Computed values

1. single Si adatom on α-quartz SiO2(0001) with 9.7 geminal silanols per nm²: rev-vdW-DF2 (remark: the same calculation in r2SCAN+rVV10 missed its lab check on barriers; the adatom is only metastable, as it can react with the surface) surface migration energy by the hopping mechanism, easiest direction 0.560 eV
2. monoclinic HfO2, aluminum–tungsten defect pair (Al_Hf–W_Hf), charge -1, spin 1, about C1 symmetry, nucleus: Hf with 7 O at 2.04 to 2.25 Å, 3.45 Å from the atom with the most spin: HSE (remark: hardly checked against measurements for such a metal; the isotropic part lacks core polarization) ¹⁷⁷Hf Fermi contact hyperfine interaction 7.57 MHz, dipolar ¹⁷⁷Hf hyperfine coupling constant T (A∥ = a_iso + 2T) 0.26 MHz